First-principles data

Calculations on Re substituting for Sn in rutile tin dioxide with hybrid DFT (HSE06) yield a nearest-neighbour Re–O distance, charge state +3 of 1.86 Å, a rhenium displacement from the lattice site in the +3 charge state of 0.00 Å, a nearest-neighbour Re–O distance, charge state +2 of 1.88 Å, a rhenium displacement from the lattice site in the +2 charge state of 0.00 Å, a nearest-neighbour Re–O distance, charge state +1 of 1.94 Å and a rhenium displacement from the lattice site in the +1 charge state of 0.00 Å.
With DD-RSH-CAM, we obtain for interstitial Cu in HfZrO4 (P21) (an ordered alloy) (remark: a lower state may be missing; the carriers may be the host's own; this method missed its lab check on levels) a zero-phonon line for hole capture in charge state +1 of 3.54 eV, a relaxation energy for hole capture in charge state +1 of 1.40 eV, a mean phonon energy Eph for capture of a hole by the +1 charge state of 63 meV, a lower limit of the Huang-Rhys parameter for hole capture at q = +1 of 22.3, a classical nonradiative hole-trapping barrier (defect charge +1 before capture) of 0.82 eV and a free-to-bound emission peak (radiative hole capture, initial q = +1) of 2.14 eV.
Calculations on the band of the Si-C stretch of CH3 bonded to Si (mixed with the skeletal bend at Si bonded to C and three N; the higher in wavenumber of 2 such; one mode per cell) at the reacting site after the step N-H* + SiMe2(NMe2)2 → N-SiMe(NMe2)2* + CH4 on (0001)-oriented β-Si3N4 with 6.0 NH2 and 6.0 NH surface species per nm² (1.5 nm² supercell) with rev-vdW-DF2 (remark: such values missed their lab check in r2SCAN+rVV10; the product may have lower forms) yield a wave number (harmonic) of 735 1/cm.
Calculations on *BN(CH3)2 → *N(CH3)2 + *B over W(110) with RPBE//rev-vdW-DF2 yield an energy barrier for the surface reaction from the adsorbed initial state of 1.29 eV.
With optB88-vdW//rev-vdW-DF2, we obtain for the CH2OH adsorbate on Ru(10-11) (remark: the same calculation in rev-vdW-DF2 missed its lab check) an E_form (ref. CH4(g), H2O(g), H2(g)) of 0.62 eV.
With HISS + transition-state theory with a kT/h prefactor, we obtain for host O atom near the interface of a-HfO2 on a-In2O3 (4.2 Å into the amorphous In2O3 from interface 2, total charge +1, reaction: O-H → H on another O, sought towards the channel's middle) (remark: one path at one site in one model; an end point may not be fully relaxed; may include a change elsewhere in the stack; the reactants have a lower arrangement; not checked against measurements) a decadic logarithm of the forward rate constant in 1/s, corrected for zero-point energy, at 125 °C of 9.2 and a decadic logarithm of the forward rate constant in 1/s, corrected for zero-point energy, at 400 °C of 10.9.
Calculations on a lone Rh adatom on an Zr-doped Rh(111) surface (1/4 of top-layer sites substituted) with transition-state theory on RPBE with PBEsol's prefactor (remark: not checked against measurements; the added element's arrangement is assumed) yield a jump rate per path along the easiest diffusion direction at 25 °C of 3.8e+07 s⁻¹, a jump rate per path along the easiest diffusion direction at 100 °C of 3.4e+08 s⁻¹, a jump rate per path along the easiest diffusion direction at 250 °C of 4.1e+09 s⁻¹ and a jump rate per path along the easiest diffusion direction at 400 °C of 1.6e+10 s⁻¹.
Calculations on a Zn atom (neighbours O at 1.92, 1.94 and 1.96 Å; H at 1.72 Å; nearest metal Zn at 2.87 Å; 1.72 Å from the defect) at an O vacancy holding one H (charge +1; as H on metal; the missing O was bonded to 2 In and 2 Zn; nearest metals Zn at 1.8 Å, Zn at 1.9 Å, In at 2.2 Å, In at 2.6 Å and Ga at 3.4 Å) in amorphous In-Ga-Zn oxide (In:Ga:Zn = 2:1:2) with r²SCAN ΔSCF (remark: not checked against measurements; a learned potential made the glass; without the cell's charged background, about 0.2 eV higher per unit of positive charge) yield a Zn 2p binding energy relative to the average for zinc in the defect-free film of 0.40 eV.